Simulation summary

Q: What does DFT (PBE) give for PtCuAl in I4mm (at 9 GPa)?
A: The mean density of states in a window of roughly ±0.2 eV centred on EF is 0.348 states/eV per atom and the average Fermi velocity is 8.318 10⁵ m/s.

Task: estimate the MACE-MPA-0+D3(BJ) (machine-learned potential) result for TiSnSi2O8 in C2.
Answer: wavenumber of the lowest-lying optical phonon at the Brillouin zone centre (negative if imaginary) 52.04 cm^-1

Task: estimate the PBE+D3(BJ) result for ReMoNb2S8 in Pmm2.
Answer: cell parameter a 3.204 Å, unit-cell edge length b 11.93 Å, cell length c 5.554 Å, crystallographic density Dx 5.666 g/cm³, average nearest-neighbour interatomic distance 2.408 Å and shortest center-to-vertex distance in the Nb coordination polyhedron 2.436 Å

Q: What does DFT-LDA give for SnSeS in P1?
A: The direction-averaged hole mass mh (harmonic mean) is 0.547 mₑ.